1. BaLa$_2$Te$_4$(001) surface (No. 63), half a layer of BaTe termination above Te: r²SCAN+rVV10 surface energy 0.55 J/m2
2. BaLa$_2$NiO$_5$(010) surface (No. 71), 2 O termination above BaLa$_2$NiO, from the bulk band edges: hybrid DFT (HSE06) ionization potential (IP) 5.79 eV
3. Nd$_2$Mn$_3$Sb$_4$S$_{12}$(001) surface (No. 2), Sb termination above S, from the bulk band edges: DFT (r2SCAN) (remark: 4f levels left out) ionization potential (IP) 4.24 eV
4. Ba$_3$Sn$_2$P$_4$ (No. 14): r²SCAN+rVV10 with HSE06 band edges p-type Fermi-level pinning energy relative to the valence band maximum -0.17 eV, n-type doping limit (E$_{CBM}$ − E$_F$) -0.36 eV